Simulation summary

Compound & Space group & System & Theory & Remark & Result \\
\hline
reaction Al(dmap)Cl2* → Al(dmap)Cl* + Cl* on Al-terminated NiAl(100) & - & dmap: 1-dimethylamino-2-propoxide & harmonic transition-state theory on rev-vdW-DF2 & this method missed its lab check on barriers & log10 of the forward rate coefficient in s⁻¹ at 200 °C 11.8; log10 of the forward rate coefficient in s⁻¹ at 300 °C 11.9; log10 of the forward rate coefficient in s⁻¹ at 400 °C 12.0; lg(k$_{rev}$/s⁻¹) at 300 °C, site-normalised, unit coverages 10.0; log₁₀ of the surface reaction probability per collision from the gas phase at 300 °C 0.0 \\
MgO & Fm-3m & Na on Mg's site next to Na on Mg's site, charge -1, spin 1/2, about C2v symmetry, nucleus: Mg with 6 O at 2.07 to 2.19 Å, 2.19 Å from the atom with the most spin, mean of 2 alike & DD-PBE0 on HSE06 geometries & HSE06, which gave the structure, may spread the hole too far & ²⁵Mg quadrupolar coupling constant C$_Q$ 4.76 MHz; spin-up minus spin-down electron count in the atom's Voronoi cell -0.004 electrons \\
amorphous In$_2$O$_3$ (a-In$_2$O$_3$) & - & O atom (bonded to 4 In; 3.00 Å from the defect) at an O vacancy (charge +2; the missing O was bonded to 3 In; nearest metals In at 2.1 Å, In at 2.2 Å, In at 2.4 Å, In at 2.8 Å and In at 3.3 Å) & HSE06 on r2SCAN geometries & such values missed their lab check; a learned potential made the glass; the sign means little, as η is near 1 & nuclear quadrupole coupling constant C_Q of ¹⁷O 2.85 MHz \\
gaseous PMe2(NEtMe) & - & name: (ethylmethylamino)dimethylphosphine & B2GP-PLYP-D3(BJ)//ωB97X-D3(BJ) & not checked against measurements & vertical ionization potential 8.12 eV; adiabatic ionization energy (AIE) 6.99 eV \\